rev-vdW-DF2 gives an adlayer of CH3 on Ru/Si-terminated CsCl-type RuSi(110) (0.97 nm² cell) (remark: not checked against measurements; the surface itself rearranges; a forced packing, past saturation) an adsorption energy per adsorbate averaged over the adlayer, 11.3 per square nanometre, negative if bound of -1.38 eV and an adsorption energy per adsorbate averaged over the adlayer, 12.3 per square nanometre, negative if bound of -1.21 eV.

DFT (r2SCAN) predicts that HfO₂:Ca (Pca2₁, 3.12% cation-site substitution, 1.56% of O sites vacant for charge balance) ((001) layer under equibiaxial strain of +1%, one Hf₃₁CaO₆₃ special quasi-random cell, domain-wall-free switching through Pbcm with oxygen displaced across the cation layers) (remark: the same calculation in r2SCAN+rVV10 missed its lab check; real films switch at far lower fields) has a forward intrinsic coercive field (maximum-slope estimate from the switching path) of 18.9 MV/cm and an intrinsic coercive field for backward switching, from the steepest slope of the energy path of 18.9 MV/cm.

rev-vdW-DF2//r2SCAN+rVV10 gives the reaction C4H9S* + H2O → BuSH + OH* at a full inhibitor layer of butanethiol (bound by BuSH → C4H9S* + ½ H2; 6.1 per nm²) on bare Co(0001) (1.47 nm² cell) (remark: r2SCAN+rVV10 missed its lab check on layers' densities and losses) a ΔE, separated reactants → adsorbed products of 1.34 eV, an overall reaction energy, separated reactants to separated products of 2.22 eV and a byproduct desorption energy, E_des of 0.88 eV.

scalar-relativistic MP2 predicts that the Mo + Pd system (two neutral atoms in free space) (lowest-energy spin-unrestricted solution found) (remark: unlike r2SCAN's) has a N_α − N_β at R = 0.5 Å of 4, a N_α − N_β at R = 0.6 Å of 6 and a N_α − N_β at R = 1.6 Å of 2.

r2SCAN on r2SCAN+rVV10 geometries predicts that a Si atom (in C8H20N2Si; bonded to 2 N, and to 2 Ru of the surface) of reacted SiH2(NHtBu)2 (split into C8H21N2Si (on Ru) and H (on Ru)) on clean Ru(0001) (adsorbed at a surface density of 0.63 × 10¹⁴ per cm²) (remark: other products may be lower) has a Bader charge on Si in the ground state of 2.13 e, a Bader charge on core-ionised Si, counting the hole's positive charge of 1.37 e and an adsorbate Bader electron gain in the core-hole state (overstates charge transfer) of 1.49.

DFT (r2SCAN) predicts that a Zn atom (neighbours O at 1.92, 1.93 and 2.19 Å; H at 1.63 and 1.68 Å; nearest metal Zn at 2.80 Å; 1.63 Å from the defect) at an O vacancy holding two H (charge +1; as two H on metals; the missing O was bonded to 1 In, 1 Ga and 1 Zn; nearest metals Zn at 1.7 Å, Ga at 2.0 Å, In at 2.3 Å, Ga at 2.8 Å and Zn at 3.6 Å) in amorphous In-Ga-Zn-O (In:Ga:Zn = 2:1:1) (remark: a learned potential made the glass; the structure isn't a minimum in HSE06; the isotropic part lacks core polarization; this form is never the stable one in HSE06) has an A_iso(⁶⁷Zn) of -38.5 MHz, a ⁶⁷Zn hyperfine tensor eigenvalue closest to zero of -22.1 MHz, a zinc-67 principal hyperfine parameter A of intermediate magnitude of -36.0 MHz and a ⁶⁷Zn HFC tensor principal value of greatest magnitude of -57.5 MHz.

PBEsol (partly with r2SCAN force constants) + T-matrix and Boltzmann transport predicts that the point defect F_C in 4H-silicon carbide (No. 186) (4H polytype, hexagonal (h) C site, neutral, 1 unpaired electron, F relaxed off the site, 1e20 defects/cm³, averaged over directions) (remark: the same calculation in r2SCAN missed its lab check; leaves out scattering by the defect's spin or reorientation; may not be converged in the phonon mesh; from a small supercell, whose images affect the defect strongly; rough, as an atom is too loosely held to be harmonic) has a phonon thermal conductivity at 300 K with mean free paths limited to 20 nm by boundary scattering of 23.1 W m⁻¹ K⁻¹, a phonon thermal conductivity at 300 K with mean free paths limited to 100 nm by boundary scattering of 44.1 W m⁻¹ K⁻¹ and a phonon thermal conductivity at 300 K with mean free paths limited to 1000 nm by boundary scattering of 65.9 W m⁻¹ K⁻¹.

rev-vdW-DF2 predicts that the reaction ring-C6* → chain-C6* on Ni/Si-terminated NiSi(111) (chain-C6: a chain of bare carbon atoms, ring-C6: a ring of bare carbon atoms) (remark: not checked against measurements; the surface itself rearranges) has a ΔE_rxn (species adsorbed separately) of 0.82 eV.

DFT (r2SCAN) predicts that an In atom (with a share of the trapped electrons; neighbours O at 2.07, 2.10 and 2.30 Å; nearest metal In at 2.78 Å; 3.05 Å from the defect) at an O vacancy holding one H (charge -1; as H on metal; the missing O was bonded to 3 In and 1 Zn; nearest metals Zn at 1.9 Å, In at 2.2 Å, In at 2.6 Å, In at 3.1 Å and Zn at 3.7 Å) in amorphous In-Ga-Zn-O (In:Ga:Zn = 1:1:2) (remark: not checked against measurements; a learned potential made the glass; metals trap two of the electrons, and in HSE06 such forms are almost never as stable as charge +1; includes a lasting rearrangement of the glass; without the cell's charged background, about 0.2 eV higher per unit of positive charge; with the core hole its sign may differ) has an initial-state contribution to the In 1s binding energy shift from the average over In atoms in the defect-free film of 0.46 eV and an initial-state contribution to the In 1s binding energy shift, referenced to the same atom with no defect present of 0.25 eV.

DFT (r2SCAN) predicts that migration of the Cl interstitial in alpha-germanium (path: the lowest for long-range travel, charge +1) (remark: a rival form or path lies close; this method missed its lab check) has an activation energy for migration under hydrostatic strain, volume change -1.5% of 1.700 eV, an activation energy for migration under hydrostatic strain, volume change +1.5% of 1.653 eV, an activation energy for migration in the most favorable orientation, (001) biaxial strain of -2% of 1.614 eV, an activation energy for migration in the most favorable orientation, (001) biaxial strain of +2% of 1.577 eV, a lowest migration barrier over all orientations with uniaxial stress along [110] giving -1% strain of 1.706 eV and a lowest migration barrier over all orientations with uniaxial stress along [110] giving +1% strain of 1.682 eV.

DFT (r2SCAN) gives an O atom (bonded to 1 In and 2 Ga; 2.88 Å from the defect) at an O vacancy holding two H (charge 0; as two H on metals; the missing O was bonded to 3 In and 1 Zn; nearest metals In at 1.8 Å, Zn at 2.0 Å, In at 2.2 Å, In at 2.6 Å and Ga at 3.5 Å) in am-InGaZnO₄ (remark: such values missed their lab check; a learned potential made the glass; includes a lasting rearrangement of the glass) a ¹⁷O C_Q of 5.34 MHz and an asymmetry η_Q of the quadrupole coupling tensor of 0.77.

r2SCAN-D4/SMD//B3LYP-D4 gives the cleavage of the SiH₂-Si backbond by OH⁻ in water on an edge of the H-capped Si10 cage model of Si(100) (with 3 extra explicit water molecules and 1 M etchant, via an associative route) (remark: this method missed its lab check) a ΔG(separated reactants → reactant complex) at 25 °C of 28.5 kJ/mol, a ΔG of TS1 for Si-O bond formation at 25 °C with respect to the separate reactants of 52.5 kJ/mol, a ΔG for forming the first intermediate, an adduct, from the separate reactants at 25 °C of 28.9 kJ/mol, a G(TS2) − G(separated reactants) for the Si–Si bond-breaking step at 25 °C of 46.9 kJ/mol, a Gibbs free energy of the second intermediate (bond cleaved, new group on the central atom) relative to the separated reactants at 25 °C of 20.9 kJ/mol and a ΔG‡ for H transfer via TS3 measured from the separated reactants at 25 °C of 19.0 kJ/mol.

PBE0-D3(BJ)//ωB97X-D3(BJ) predicts that the gas-phase dissociative ionization e⁻ + GeH → Ge + H⁺ + 2 e⁻ (remark: not checked against measurements; an atom's spin-orbit lowering may be too small) has a 0 K thermochemical limit for the reaction of 16.37 eV.

scalar-relativistic r2SCAN predicts that an isolated pair of neutral K and Hf atoms (lowest electronic state found, spin-unrestricted) has a N_α − N_β at R = 0.3 Å of 3, a N_α − N_β at R = 0.35 Å of 3, a N_α − N_β at R = 0.4 Å of 3, a N_α − N_β at R = 0.45 Å of 1, a N_α − N_β at R = 0.5 Å of 1 and a N_α − N_β at R = 0.6 Å of 3.

rev-vdW-DF2 with HSE06 band edges predicts that the point defect Niᵢ in bromellite (beryllium oxide) (atoms exchanged with reservoirs of the pure elements) (remark: a lower state may be missing; not checked against measurements) has a defect formation energy with E_F halfway between the VBM and CBM of 8.62 eV and a favoured charge state with the Fermi energy at the middle of the band gap of 0.00 e.

HSE06-D3(BJ)//r2SCAN+rVV10 gives the reaction O-H* + PH3 → O-PH2* + H2 on amorphous Al₂O₃ with 7.2×10¹⁴ OH/cm² (in-plane cell area 1.11 nm²) (remark: not checked against measurements; one patch of a glass that a learned potential made; other bonds change too; the slab has a lower form) a ΔE, separated reactants → adsorbed products of -0.19 eV, an overall reaction energy, separated reactants to separated products of -0.11 eV and a byproduct desorption energy, E_des of 0.09 eV.

BEEF-vdW on rescaled rev-vdW-DF2 geometries predicts that a substitutional silver impurity on a host site 0.7 Å below the stepped (211) face of iridium (remark: the same calculation in rev-vdW-DF2 missed its lab check on pure metals) has a substitutional energy of Ag at the Ir site (μ_Ag and μ_Ir from the pure solids) of 0.24 eV and a segregation energy relative to the equivalent site 4.6 Å below the surface (negative if this site is favored) of -1.41 eV.

RPBE//rev-vdW-DF2 predicts that the reaction CCCC* → 2 C2* on Si-terminated tetragonal WSi2(112) (remark: the saddle has no imaginary mode on a rigid slab; the surface itself rearranges) has an intrinsic activation energy of the surface step, from the adsorbed reactant of 1.87 eV.

r2SCAN+rVV10 on r2SCAN geometries predicts that an excess Cu atom in non-crystalline La₂Hf₂O₇ (Fermi energy at midgap) (remark: not checked against measurements; a learned potential made the glass) has an energetically favored charge state of 1 e.

transition-state theory on ωB97M-V//r2SCAN+rVV10 gives the reaction Ru(C6H6)(chd) → Ru(C6H6)* + chd (Ru(C6H6)(chd) = (benzene)(1,3-cyclohexadiene)ruthenium) at a full inhibitor layer of (dimethylamino)trimethylsilane (bound by SiMe3(NMe2) + H* → SiC3H9* + C2H7N; 2.8 per nm²) on amorphous SiO2 with 4.1 OH per nm² (1.45 nm² cell, gas at 10 Pa) (remark: not checked against measurements; a higher saddle may lie on the way; a spectator ligand has slipped on or left its metal; from a constrained structure, not a true saddle; one patch of a glass that a learned potential made; the constraint may raise the top; the slab has a lower form; the true top may be higher; with estimated vibrations) a log10 of the net rate per site in s⁻¹ at 150 °C, ignoring competing reactions of -44.1, a log10 of the net rate per site in s⁻¹ at 250 °C, ignoring competing reactions of -35.9 and a log10 of the net rate per site in s⁻¹ at 350 °C, ignoring competing reactions of -30.3.

B2GP-PLYP-D3(BJ)//ωB97X-D3(BJ) predicts that the gas-phase dissociative ionization e⁻ + GaMe2(SMe) → GaMe2 + SMe⁺ + 2 e⁻ (remark: not checked against measurements) has a 0 K thermochemical limit for the reaction of 12.72 eV.

r2SCAN+rVV10 predicts that barium- and fluorine-doped TiO₂ of the α-PbO₂ type (1 Ba in place of titanium and 2 F in place of oxygen in 8 formula units) (lowest-energy configuration found, zero stress, space group P1) (remark: not checked against measurements; the α-PbO2-type cell is partly reconstructed; the α-PbO2-type cell's phonons weren't tested) has a mean bond distance around Ti of 1.899 Å, a CN_eff(Ti) of 4.9, a mean bond distance around Ba of 2.700 Å and a CN_eff(Ba) of 8.6.

DD-PBE0 predicts that O-vacancy defect in a-In-Ga-Zn-O of metal composition In:Ga:Zn = 1:4:1 (atomic) (model 4 (174 atoms/cell)) (remark: a learned potential made the glass; not checked against measurements) has a long-range E_m from the lowest-energy site in the +2 charge state of 1.20 eV.

transition-state theory on HSE06-D3(BJ)//r2SCAN+rVV10 gives the reaction O-H* + Ru(EtCp)2 → O-Ru(EtCp)* + EtCpH (Ru(EtCp)2 = bis(ethylcyclopentadienyl)ruthenium) at a full inhibitor layer of acetic acid (bound by AcOH + OH* → C2H3O2* + H2O; 3.9 per nm²), less one molecule per cell, on amorphous Ta2O5 with 4.7 OH per nm² (1.27 nm² cell, gas at 10 Pa) (remark: not checked against measurements; one patch of a glass that a learned potential made; other bonds change too; the slab has a lower form; with estimated vibrations) an E_a,des of the gaseous product at 250 °C (Arrhenius) of 1.10 eV and a log10 of the desorption rate constant of the gaseous product in s⁻¹ at 250 °C of 9.0.

HSE06+rVV10 on r2SCAN+rVV10 geometries gives one lithium atom on an unsupported 1H-MoSe₂ monolayer with two neighbouring columns of selenium removed (landing site, 77 atoms in the sheet supercell) a HOMO level, with the atom-side vacuum level as zero of -5.51 eV and an E_LUMO − E_vac (atom side) of -5.05 eV.

r2SCAN+rVV10 gives t-phase Hf₀.₅Zr₀.₅O₂ (space group P42/nmc) with 9.38 cation% Si (0 GPa, Zr₁₅Hf₁₄Si₃O₆₄ quasirandom supercell, single configuration) (remark: this method missed its lab check; the tetragonal cell is distorted, and is tetragonal only on average) an energy difference from the polar Pca2_1 phase, E − E(Pca2_1) of -73.7 meV per formula unit.

hybrid DFT (HSE06) gives Os on Mg's site in MgO (Fm-3m) (in its lowest form at each charge) (remark: not checked against measurements) a V_rel (q = 0) of 1.8 Å³, a slope of the defect formation energy versus biaxial strain in the (001) plane (tensile positive) for charge state 0 of -26 meV/% and a strain coefficient of the formation energy for uniaxial stress along [110], tension positive, charge state q = 0 of -12 meV/%.

r2SCAN+rVV10 gives a 6-atom Ta cluster on bare monoclinic HfO2(-111) (lowest flat-lying form) (remark: the program warned about an electronic state; the flat form isn't level) a min. d(Ta–Ta), intracluster of 2.48 Å, a shortest distance to a surface O atom of 2.01 Å, a cluster net charge from Bader analysis of 1.62 e, a sum of the Hirshfeld spin moments of the cluster atoms of 2.0 Bohr magnetons and an E_adh, frozen free-cluster reference (positive = bound) of 12.98 eV.

r2SCAN+rVV10 gives antipolar orthorhombic (Pbca) Hf0.5Zr0.5O2 with Ga on 6.25% of the cation sites, Sc on 6.25% of the cation sites and compensating vacancies on 3.12% of the O sites (stress-free, one quasi-random Hf14Zr14Ga2Sc2O62 cell) (remark: not checked against measurements; a more distorted form of the stress-free polar phase is lower) an energy difference from the polar Pca2_1 phase, E − E(Pca2_1) of -12.4 meV per formula unit.

ωB97M-V/SMD//B3LYP-D4 predicts that the aqueous oxidation of the Si-Si bond of Si(OH)3-SiH3 (a cluster model of silicon) by H2O2 with H3O⁺ (+3 explicit H2O, [preassociated etchant] = 1 M, stepwise oxidation) (remark: this method missed its lab check) has a Gibbs free energy barrier at 25 °C (largest rise from the reactants or any preceding minimum) of 93.0 kJ/mol and a log10 of the per-bond transition state theory rate in s⁻¹ at 25 °C with 1 M preformed etchant complex of -3.5.

RPBE//r2SCAN+rVV10 gives the reaction Cl* + H* → HCl(g) (recombinative desorption) at the two atoms of one dimer (Ge-Cl and Ge-H) on Si(001)-(2×1) with all other surface sites capped by H (in-plane supercell area 2.36 nm²) (remark: not checked against measurements) a net reaction energy to the desorbed, separated products of 1.57 eV, a ΔE_rxn (adsorbed products, before desorption) of 1.59 eV and an E_des (product) of -0.02 eV.

HSE06 on r2SCAN+rVV10 geometries gives Fe_Al substitutional defect at the 180° DW on (213̄0) in wz-AlN (IDB*-type boundary kinked every 2½ cells, advancing by displacement of its kinks, defect in the 0 charge state, 82 Å² of wall per defect) (remark: not checked against measurements) an energy of attraction between the defect and the domain wall (negative if they repel) of 0.018 eV and an abs(ΔE) between the two domains of 0.000 eV.